DFT results

Task: estimate the r²SCAN result for an O atom (bonded to 1 In and 3 Zn; 3.44 Å from the defect) at interstitial H (charge +1; as a hydroxyl; nearest metals Ga at 2.5 Å, Zn at 2.5 Å, Zn at 2.5 Å, Zn at 2.6 Å and Zn at 2.9 Å) in amorphous In-Ga-Zn-O (In:Ga:Zn = 1:1:4) (remark: such values missed their lab check; a learned potential made the glass).
Answer: electric quadrupole coupling constant C_Q of the O-17 nucleus -1.98 MHz and asymmetry parameter of the nuclear quadrupole interaction 0.77

Task: estimate the PBE0-D3(BJ)//ωB97X-D3(BJ) result for the gas-phase dissociative ionization e⁻ + Hf(CH2Ph)Cl3 → Hf(CH2Ph)Cl2 + Cl⁺ + 2 e⁻ (remark: not checked against measurements).
Answer: thermochemical onset at 0 K 17.97 eV

Task: estimate the PBEsol ΔSCF on r2SCAN geometries result for the V_As defect in CuAu-type In0.5Ga0.5As (In and Ga in alternate (001) planes (the real alloy is mostly random), charge +1, atom: As with 2 Ga at 2.41 to 2.50 Å and 2 In at 2.64 to 2.67 Å, 4.0 Å from the defect) (remark: such values missed their lab check; one k-point can split like atoms by about 0.3 eV).
Answer: As 3d BE shift vs. pristine crystal 0.35 eV

Task: estimate the r2SCAN-D4//ωB97X-D3(BJ) result for the gas-phase dissociation CoCl2(NCMe) → CoCl2 + MeCN (NCMe: acetonitrile) (remark: not checked against measurements).
Answer: bond strength (BDE, 0 K) 0.92 eV